We ran DD-PBE0 on a vacancy-trapped H atom on an O site in amorphous In–Ga–Sn–Zn–O, In:Ga:Sn:Zn = 2:1:1:2 (12 sampled electron trap sites, E_F at the CBM) (remark: a learned potential made the glass; not checked against measurements) and found that its fraction of sites with stable charge state +1 is 92 % and its fraction of sites with stable charge state -1 is 8 %. When an O vacancy capturing one H in amorphous In-Sn-O (In:Sn = 9:1) (8 sampled electron trap sites, E_F at the CBM) is calculated with DD-PBE0 (remark: a learned potential made the glass; not checked against measurements), the fraction of sites with stable charge state +1 is 100 %. When hydrogen interstitial (H_i) in amorphous Sn-Zn oxide with Sn:Zn = 1:2 (18 sampled electron trap sites, E_F at the CBM) is calculated with r²SCAN (remark: a learned potential made the glass; not checked against measurements), the fraction of sites with stable charge state +1 is 100 %. When an O vacancy holding one H in amorphous In-Hf oxide (In:Hf = 5:1) (10 sampled sites that can trap electrons, Fermi level at the conduction band minimum) is calculated with HISS (remark: a learned potential made the glass; not checked against measurements), the fraction of sites with stable charge state +1 is 90 % and the fraction of sites with stable charge state -1 is 10 %. When hydrogen-occupied oxygen vacancy (one H) in a-In-Hf-Zn-O, metal atomic ratio In:Hf:Zn = 3:1:2 (11 sampled electron trap sites, E_F at the CBM) is calculated with HSE06 (relaxed in HSE06) (remark: a learned potential made the glass; not checked against measurements), the fraction of sites with stable charge state +1 is 91 % and the fraction of sites with stable charge state -1 is 9 %.